Computed values

[r2SCAN] rhombohedral AlBiO3 [#160]: Fröhlich polaron coupling constant for holes = 2.94, hole polaron binding energy = 191 meV, hole polaron effective mass = 2.8 m0, average LO phonon energy = 62 meV
[r2SCAN+rVV10 and r2SCAN] tetragonal SnGa4Ba4Se12 [#114]: Fröhlich polaron coupling constant for holes = 3.78, hole polaron binding energy = 80 meV, hole polaron effective mass = 13 m0, average LO phonon energy = 20 meV
[r2SCAN+rVV10 and r2SCAN] orthorhombic ordered BaSe0.25S0.75 [#65]: Fröhlich polaron coupling constant for holes = 2.95, hole polaron binding energy = 90 meV, hole polaron effective mass = 1.6 m0, average LO phonon energy = 29 meV
[r2SCAN] orthorhombic CrZn2MgN4 [#31]: Fröhlich polaron coupling constant for holes = 1.00, hole polaron binding energy = 74 meV, hole polaron effective mass = 1.4 m0, average LO phonon energy = 72 meV
[r2SCAN] monoclinic TiAsO4F [#15]: Fröhlich polaron coupling constant for holes = 5.05, hole polaron binding energy = 427 meV, hole polaron effective mass = 15 m0, average LO phonon energy = 79 meV
[r2SCAN+rVV10 and r2SCAN] rhombohedral SmNa3Br6 [#148]: Fröhlich polaron coupling constant for holes = 9.24, average LO phonon energy = 23 meV
[r2SCAN] monoclinic ordered Sr0.2Ca0.8O [#12]: Fröhlich polaron coupling constant for holes = 3.78, hole polaron binding energy = 265 meV, hole polaron effective mass = 3.7 m0, average LO phonon energy = 66 meV
[r2SCAN+rVV10 and r2SCAN] HfTiS4 [P2/m]: Fröhlich polaron coupling constant for holes = 1.66, hole polaron binding energy = 55 meV, average LO phonon energy = 31 meV